At the AM05 level, a neutral Au-on-Ni antisite defect (site 2 of 3) in Ni3Au3InSn5 (space group P3m1) (36-atom cell) shows an electronic density of states near the Fermi level (within about 0.4 eV) of 0.438 states/eV per atom.

According to HSE06, a neutral Pt vacancy (site 1 of 7) in Pt11Al5 (space group P2/m) (32-atom cell, Pt-rich) (remark: doubtful: it includes the strain energy of another functional's geometry) has an E_form of 2.04 eV.

At the r²SCAN+SOC level, Y4ScS4(100) surface (space group I4/m) (8.4 Å film) shows a work function φ of 2.35 eV.

According to PBEsol+DMFT, HfFeGe(001) surface (space group I4/mmm) (6.6 Å film) has a calculated band-gap energy of 0.00 eV.

At the HSE06 level, Au2Ag(100) surface (space group Cmcm) (6.1 Å film) (remark: doubtful) shows an electronic density of states near the Fermi level (within about 0.2 eV) of 0.260 states/eV per atom.

According to HSE12s, an atomically thin sheet of YInI6 has an E_vac − E_VBM of 7.28 eV.

According to rVV10, Mn3PtS8 (space group R-3m) has an average volume per atom of 19.2 Å^3/atom.

According to revPBE0, MnSbS2Cl (space group Pnma) (remark: not the ground state) has a calculated widest DOS gap near the Fermi level E_F of 2.911 eV, a calculated ε(lowest unoccupied) − ε(highest occupied) of 2.911 eV and a largest local magnetic moment (spin contribution) of 4.592 μB.

According to r²SCAN+rVV10, a sheet of FeCoPI (space group Pmm2) (2 layers) (remark: doubtful) has a work function φ of 3.07 eV.

According to PBEsol, Ir4CuGa3 (space group I4/mmm) has a calculated band-gap energy of 0.00 eV.

According to r²SCAN+rVV10, MgMn2O4 (space group Fddd) has a largest local magnetic moment (spin contribution) of 3.403 μB.

According to PBEsol, a neutral C interstitial in Y8GeAs3Te3 (space group R-3m) (30-atom cell, from the pure elements) has an E_form of -0.22 eV.

According to HSE06, the (100) surface of MgBeSn2As4 (space group I-4) (5.8 Å film) has a nearest-neighbor distance averaged over all atoms of 2.371 Å, a slab thickness between the outermost nuclei of 5.041 Å and a shortest interatomic distance of 2.150 Å.

According to PBEsol, a Te dopant on an As site (site 3 of 5) in In6Ga2As5Sb3 (space group Pm) (1 in 10) has a substitutional energy of 0.16 eV.

According to HSE06, Nb8Rh (space group I4/mmm) (remark: doubtful: it includes the strain energy of another functional's geometry) has an E_form of -0.19 eV atom⁻¹.

According to HSE06, PdNiGe2(010) surface (space group P2_1/m) (5.3 Å film) (remark: doubtful: it includes the strain energy of another functional's geometry) has a surface energy of 1.28 J m-2.

At the HSE12 level, CsCaMnCl6 (space group C2) shows a total magnetic moment per atom of 0.44 Bohr magnetons per atom.

At the r²SCAN+rVV10 level, SrNiGe2 (space group R-3m) shows an E_form of -0.55 eV atom⁻¹.

According to HSE06, FrCdP (space group P4/nmm) has an average volume per atom of 31.9 Å^3/atom.

At the PET-OMat-S (machine-learned potential) level, ScAuIn(10-10) surface (space group P6_3/mmc) (12.4 Å film) shows a surface energy of 1.12 J m-2.

At the HSE06 level, a neutral Sc vacancy (site 2 of 2) in Sc3In2GaN6 (space group P-3m1) (36-atom cell) shows a calculated widest DOS gap near the Fermi level E_F of 2.225 eV, a calculated ε(lowest unoccupied) − ε(highest occupied) of 0.000 eV and a largest local magnetic moment (spin contribution) of 0.097 μB.

According to vdW-DF2, La4SbSe2S (space group Fmmm) (remark: doubtful: it includes the strain energy of another functional's geometry) has an E_form of -1.84 eV atom⁻¹.

At the HSE06 level, a neutral Zn vacancy (next to 2 Ta and 10 Zn) in TaZn7 (space group Fm-3m) (32-atom cell) shows an electronic density of states near the Fermi level (within about 0.4 eV) of 0.263 states/eV per atom.

At the r²SCAN+SOC level, HfZr2TiN4 (space group P3m1) shows a calculated band-gap energy of 0.00 eV.